DFT results

Crystal; Space group; System; Functional; Remark; Result
tetragonal Zr5MoRh4(110) slab; P4/mmm, tetragonal; film thickness 7.0 Å; rMS-RPBEl; -; density of states within about 0.2 eV of the Fermi level 0.818 states/eV per atom
triclinic Cs2Rb2K4PdPt3Te8; P1, triclinic; -; DFT (PBEsol); -; calculated band gap 0.77 eV
tetragonal Na5Co2S4Br; I4mm, tetragonal; neutral Na vacancy (V(Na)) (14-fold site), supercell size: 36 atoms; DFT (PBEsol); doubtful; "net spin moment of the cell 0.005 μB; largest spin moment on one atom 1.795 μB"
cubic TaRu2In(110) slab; Fm-3m, cubic; film thickness 4.5 Å; PET-OMAD-S (machine-learned potential); -; surface energy 1.97 J/m2
rhombohedral CoNiCu4(11-20) slab; R-3m, rhombohedral; film thickness 3.8 Å; DFT (r2SCAN); -; "density of states within about 0.2 eV of the Fermi level 0.536 states/eV per atom; spin polarisation near the Fermi level -32.99 %; largest spin moment on one atom 1.893 μB"
rhombohedral Mg2Zn5S7; R3m, rhombohedral; substitutional Li on the Zn site (Li(Zn)) (site 5 of 5), substituted fraction x = 1/15; DFT (r2SCAN); -; "calculated widest gap near the Fermi level 2.832 eV; calculated gap between filled and empty levels 0.000 eV"
monoclinic Sb3AsTe3; C2/m, monoclinic; neutral As vacancy (V(As)), 42-atom cell, μ_i = μ_i(pure element); TM; doubtful: it includes the strain energy of another functional's geometry; formation energy 1.56 eV
triclinic Sc8TiC6; P1, triclinic; middle dopant pair; DFT (r2SCAN); -; density of states within about 0.4 eV of the Fermi level 0.629 states/eV per atom
tetragonal CuCoAs; P4/nmm, tetragonal; -; DFT (LDA); -; "density of states within about 0.4 eV of the Fermi level 0.689 states/eV per atom; largest spin moment on one atom 0.001 μB"
trigonal Co7Ag5Cu2; P3m1, trigonal; -; DFT (LDA); -; "density of states within about 0.4 eV of the Fermi level 1.734 states/eV per atom; largest spin moment on one atom 0.000 μB"
CaTl2I4; C2/m; (100) surface, 13.0 Å film; hybrid DFT (HSE06); doubtful: the cells may differ in a second way, such as a distortion that only some of them made, so their differences needn't come from the stated change; ionization energy 6.37 eV
rhombohedral Hf3NbN4; R-3m, rhombohedral; -; DFT (LDA); doubtful; density of states within about 0.4 eV of the Fermi level 0.338 states/eV per atom
rhombohedral VSb3Se8; R-3m, rhombohedral; 2D form, 1 layer thick; DFT (r2SCAN); doubtful: it includes the strain energy of another functional's geometry; formation energy -0.36 eV/atom
Mo3Te4; R-3; Ti substituting for Mo, 1 in 12; DFT (r2SCAN); -; substitution energy -0.74 eV
hexagonal YAuO2(10-10) slab; P63/mmc, hexagonal; film thickness 9.2 Å; MACE-MPA-0+D3(BJ) (machine-learned potential); -; surface energy 1.03 J/m2
Pd5Cd; C2/m; -; PBEsol+DMFT; -; "largest lasting moment of a d shell in the paramagnet 0.070 μB; largest instantaneous moment of a d shell 0.632 μB; mass enhancement of the quasiparticles 1.119"
orthorhombic Sr2NiPt5Ga8; Imma, orthorhombic; large pair separation; hybrid DFT (HSE06); -; density of states within about 0.4 eV of the Fermi level 0.325 states/eV per atom
monoclinic Y2Nb16C9; C2/m, monoclinic; middle dopant pair; DFT (r2SCAN); -; density of states within about 0.4 eV of the Fermi level 0.560 states/eV per atom
In2GaTe3; I4/mmm; (100) surface, 8.6 Å film; DFT (r2SCAN); -; "mean distance to the nearest neighbour 2.855 Å; distance between the film's outermost nuclei 7.409 Å; shortest distance between two atoms 2.641 Å"
monoclinic MgAl2GeO6; C2/c, monoclinic; -; DFT (PBEsol); -; bulk modulus 101 GPa
Mn4AlC2As; P-6m2; -; MS0; -; "density of states within about 0.4 eV of the Fermi level 0.383 states/eV per atom; spin polarisation near the Fermi level -15.53 %; largest spin moment on one atom 2.193 μB"
GaAlSb2; I-42d; (110) surface, 17.4 Å film; HISS+SOC; -; electron affinity 3.90 eV
monoclinic Ba2Hf3O8; C2/m, monoclinic; -; DFT (PBEsol); -; volume 16.0 Å³/atom
MgTi5Ni6; C2/m; Nb substituting for Ti (site 2 of 3), 1 in 10; optB86b-vdW; doubtful: it includes the strain energy of another functional's geometry; substitution energy 0.40 eV